Computed values

We ran PBEsol+DMFT on V substituting for Pt in PtSSe in R-3m (1 in 8) and found that its largest lasting moment of a d shell in the paramagnet is 2.701 μB and its largest instantaneous moment of a d shell is 3.005 μB.